Calculated properties

reaction Hf(cyclo[CCHCHCHCH])Cl3* → HfCl3* + cyclo[CCHCHCHCH]* on Si-terminated HfSi(210) (axes b < c < a); harmonic transition-state theory on optB88-vdW//rev-vdW-DF2 (remark: the same calculation in rev-vdW-DF2 missed its lab check on barriers; the saddle has no imaginary mode on a rigid slab); log10 kb (s⁻¹ per site, unit coverages) at 300 °C 9.1
amorphous In-Ga-Zn oxide (In:Ga:Zn = 3:2:1), H atom (neighbours In at 1.77 Å (which has 4 O); nearest O at 2.64 and 2.75 Å) at an O vacancy holding one H (charge -1; as H on metal; the missing O was bonded to 2 In, 1 Ga and 1 Zn; nearest metals Ga at 1.6 Å, In at 2.1 Å, In at 2.2 Å, Zn at 2.9 Å and Zn at 3.0 Å); LAK on r2SCAN geometries (remark: such values missed their lab check, which had only other elements; a learned potential made the glass; it may ionize in a larger cell; metals trap two of the electrons, and in HSE06 such forms are almost never as stable as charge +1); ²H quadrupolar coupling constant (C_Q) 0.053 MHz; electric field gradient asymmetry parameter 0.03
hexagonal La2O3 (P-3m1), Co on La's site; r2SCAN with HSE06 band edges (remark: such peaks were too low in GaN; this method missed its lab check on levels); emission peak energy for radiative electron capture in charge state 0 1.82 eV
gallium nitride (GaN), Rh(i) defect, charge 0, spin 1/2, about C1 symmetry, nucleus: N with 4 Ga at 1.91 to 2.12 Å and 1 Rh at 2.29 Å, 2.29 Å from the atom with the most spin; DFT-HSE06; ¹⁴N principal hyperfine coupling constant (smallest in magnitude) 9.74 MHz; ¹⁴N A-tensor eigenvalue of intermediate magnitude 9.83 MHz; ¹⁴N HFC tensor principal value of greatest magnitude 20.5 MHz; core spin-polarisation contribution to the ¹⁴N Fermi contact term -3.15 MHz